DFT results

RbK2Li(SO4)2 in P-3m1 was studied in DFT-r2SCAN, where its magnetization M equals 0.00 μB/atom. KGa2Sn2 in I4/mmm, #139 was studied in DFT-r2SCAN, where its magnetization M equals 0.00 μB/atom. Within DFT-r2SCAN, MgTaN2 in R-3m is found to have a magnetization M of 0.00 μB/atom. KPbCl3 in R-3, #148 was studied in r2SCAN+rVV10, where its magnetization M equals 0.00 μB/atom. Within r2SCAN+rVV10, Cs2NbO2N in Pnma is found to have a magnetization M of 0.00 μB/atom. InSnBr3 in Cmcm, #63 was studied in r2SCAN+rVV10, where its magnetization M equals 0.00 μB/atom. Within r2SCAN+rVV10, MgZnAsF in Cmcm, #63 is found to have a magnetization M of 0.00 μB/atom. Within r2SCAN+rVV10, CaY2BiPo2 in P-3m1, #164 is found to have a magnetization M of 0.00 μB/atom.